DFT results

Formula  System  Functional  Remark  Result
α-cristobalite SiO2(101) with 4.9 F per nm²  etch step (*O)SiF3 + CF4(g) → *OCF3 + SiF4(g) (CF4 breaking the last Si-O back bond; once the site has reacted with 2 HF), 1.63 nm² cell  HSE06-D3(BJ)//r2SCAN+rVV10  not checked against measurements  E<sub>ads</sub> of the reactant (negative if bound) -0.09 eV; ΔE (separated reactants → separated products) 0.06 eV; ΔE (separated reactants → adsorbed products) -0.12 eV; E<sub>des</sub> of the gaseous product 0.18 eV
a-Si<sub>3</sub>N<sub>4</sub> with coverages of 4.3 nm⁻² for F and 4.3 nm⁻² for NH  etch step (*N)SiF3 + HF(g) → *NH + SiF4(g) (HF breaking the last Si-N back bond; once the site has reacted with 2 HF), Si site with initial Si-F bond lengths of 1.57, 1.58 and 1.58 Å and Si-N of 1.67 Å, cleavage of the 1.67 Å bond, 1.16 nm² surface cell  rev-vdW-DF2//r2SCAN+rVV10  not checked against measurements; one patch of a glass that a learned potential made; one site of one small amorphous model; the surface is metastable, as it has a lower form  E<sub>ads</sub> of the reactant (negative if bound) -0.30 eV
Si(100)-(2×1), with one F on each dimer atom  etch step (*Si)2(*SiF)Si• + C2F6(g) → (*Si)2(*SiF)SiF + CF3(CF2)(g) (the dangling bond taking F from C2F6), 1.18 nm² cell  HSE06-D3(BJ)//r2SCAN+rVV10 with a CCSD(T) cluster correction  not checked against measurements  reactant adsorption energy before reaction (negative means binding) -0.20 eV; ΔE<sub>rxn</sub> (separated reactants → separated products) -0.31 eV; ΔE<sub>rxn</sub> (separated reactants → adsorbed products, before desorption) -0.50 eV; energy to desorb the gaseous product 0.19 eV
Cl-covered Si0.75Ge0.25(001)-2×1, strained to the lattice of Si (−1.0%)  reaction GeH4(g) + Cl* → H* + GeH3Cl(g) (exchange with a surface group; the two bonds swap partners) at a surface Si atom, 2.36 nm² cell  HSE06-D3(BJ)//r2SCAN+rVV10  not checked against measurements; one random arrangement of the alloy  reactant adsorption energy (negative if bound) -0.17 eV; ΔE<sub>rxn</sub> from the separated reactants to the separated products 0.27 eV; ΔE<sub>rxn</sub> from the separated reactants to the adsorbed products, prior to desorption 0.13 eV; desorption energy of the volatile product 0.14 eV